Computed values

Nb4Mn in I4/m by PET-MAD-S 1.6 (machine-learned potential) (remark: without LO-TO splitting) -> highest phonon wavenumber at q = 0 (without LO–TO splitting) 245 cm-1
orthorhombic Au2Pt in No. 63 by PBEsol -> average volume per atom 16.3 A^3/atom
hexagonal C2NbV in No. 187 by r2SCAN -> calculated band gap 0.00 eV
cubic O4SnTe in No. 198 by r2SCAN+rVV10 -> E_form -1.02 eV/atom
Ta2HfAsP2 in Amm2 by r2SCAN+SOC -> calculated band gap 0.00 eV
orthorhombic AlGaS2SrTe2 in No. 30 by PBEsol -> static εr 13.9
tetragonal Ag2O4PbZn in No. 82 by r2SCAN -> E_form -0.72 eV/atom
orthorhombic Ag3Ba2Ga in No. 25 by optB88-vdW (remark: doubtful: it includes the strain energy of another functional's geometry) -> E_form -0.37 eV/atom
trigonal Co3Fe2Ge in No. 164, -2% uniaxial strain along [0001] by PBEsol+SOC -> total magnetic moment per atom 1.66 Bohr magnetons per atom
trigonal Pt3S4Se2 in No. 156 by rev-vdW-DF2 -> C44 33.25 GPa, Poisson's ratio (Voigt–Reuss–Hill average) 0.215
hexagonal CsLiSe in No. 187 by PBEsol+D3(BJ) -> E_form -1.31 eV/atom
rhombohedral AuH2Li in No. 166 by optB88-vdW -> calculated direct band gap 0.861 eV
In3GaP3Sb in Pmm2 by LDA -> average volume per atom 25.4 A^3/atom
InSeO3F in P21/m by SevenNet-l3i5 (machine-learned potential) -> average volume per atom 15.8 A^3/atom
monoclinic Mg2N6SrZr3 in No. 12 by PBEsol (remark: doubtful) -> static εr 144.7
tetragonal LaNRh2Si2 in No. 139 by LDA -> E_form -1.28 eV/atom
Ag3PS4 in Pmn21, +1% biaxial strain in the (001) plane by HSE06 -> maximum distance from P to its first-shell neighbors 2.066 Å, out-of-plane strain ε⊥ for the (001) orientation -0.872 %
orthorhombic AlO4VZn in No. 74 by HSE06 -> total magnetic moment per atom 0.29 Bohr magnetons per atom
rutile tin dioxide in No. 136, +2.4% biaxial strain in the (110) plane by WC -> calculated band gap 0.53 eV [observed: unstrained SnO2 (P42/mnm): band gap = 3.5 eV (approximate)]
InGa4Sb5 in R3m, +2.4% biaxial strain in the (0001) plane, other dimensions held by HSE06 -> calculated band gap 0.16 eV
triclinic CdGa2Se3Te in No. 1 by PBEsol -> bulk elastic modulus 35 GPa
tetragonal BIn2Sb3 in No. 119 by LDA -> D(E) averaged from about 0.2 eV below to about 0.2 eV above EF 0.133 states/eV per atom
hexagonal Al6Y2Zr in No. 191 by LDA (remark: doubtful: it includes the strain energy of another functional's geometry) -> E_form -0.51 eV/atom
9R copper by EAM (force field) -> energy relative to the face-centred cubic (fcc) structure 5.23 meV per atom
hexagonal InNTi2 in No. 194 by HSE06 (remark: without LO-TO splitting) -> highest phonon wavenumber at q = 0 (without LO–TO splitting) 591 cm-1
MgScCu2 in Fm-3m by LDA -> E_form -0.21 eV/atom
orthorhombic Be2N3P in No. 36 by HSE06 -> calculated band gap 6.33 eV
ZrTaSnS6 in P3m1, at 2 GPa by r2SCAN+D3(BJ) -> calculated band gap 0.00 eV
hexagonal aluminum diboride in No. 191, +1.2% uniaxial strain along [11-20] by PBEsol -> lowest optical-branch frequency at the BZ center (negative for an imaginary mode) 285.1 cm-1
tetragonal Al3CoNiRu in No. 99, -2% biaxial strain in the (001) plane by HSE06 -> calculated band gap 0.00 eV
orthorhombic AuBa2Cd3Ge4 in No. 21 by r2SCAN+SOC -> average volume per atom 24.3 A^3/atom
Ti4As5 in I4/m by PBEsol -> E_form -0.78 eV/atom